r²SCAN+U gives K2CrF6 in P63mc an average QTAIM atomic volume of K of 18.4 Å3, an average QTAIM atomic volume of Cr of 6.3 Å3 and an average QTAIM atomic volume of F of 14.5 Å3. DFT (r2SCAN) predicts that BaMgAgAl in R3m has an average QTAIM atomic volume of Ba of 34.2 Å3, an average QTAIM atomic volume of Mg of 9.8 Å3, an average QTAIM atomic volume of Ag of 38.3 Å3 and an average QTAIM atomic volume of Al of 35.9 Å3.